DFT results

NiOs2Ir2 in I4/mmm, no spin; r2SCAN; calculated band gap 0.00 eV
UOCl3 in Cmcm; r²SCAN+rVV10; volume 25.2 Å³ per atom
L12 MnNi3 in Pm-3m, transition: Curie; PBE linear response; Curie-Weiss temperature by linear response 1040 K
ZnInON in Pmn21; HSE06; calculated band gap 0.99 eV